Au on a lattice site next to S on a lattice site (Au(Si)–S(Si)) in diamond cubic silicon (charge 0, spin 1/2, about Cs symmetry, nucleus: Si with 4 Si at 2.35 to 2.36 Å, 5.86 Å from the atom with the most spin, mean of 2 alike) was studied in r2SCAN on HSE06 geometries (remark: the isotropic part lacks core polarization), where its Si-29 contact hyperfine constant equals -11.6 MHz and its axial spin-dipolar term b of the ²⁹Si A-tensor (A∥ = a_iso + 2b) equals -2.02 MHz.
Co on Si's site in 3C-SiC (F-43m) (3C polytype, charge -1, spin 2, about D2d symmetry, nucleus: Si with 4 C at 1.85 to 1.90 Å, 3.07 Å from the atom with the most spin, mean of 4 alike) was studied in r2SCAN on HSE06 geometries (remark: the isotropic part lacks core polarization), where its Si-29 contact hyperfine constant equals -5.34 MHz and its axial spin-dipolar term b of the ²⁹Si A-tensor (A∥ = a_iso + 2b) equals -0.77 MHz.